Formula  Method  F···H distance for the cleaved bond in the product [Å]  Product Mayer bond order for the broken fluorine–hydrogen bond  r_Rh–F (new bond, product geometry) [Å]  Mayer bond order of the product's new rhodium–fluorine bond  r_Rh–H (new bond, product geometry) [Å]  Mayer bond order of the product's new rhodium–hydrogen bond
the gas-phase oxidative addition RhCl(PF3) + HF → RhHClF(PF3)  ωB97X-D3(BJ)  2.53  0.00  1.92  0.70  1.50  0.92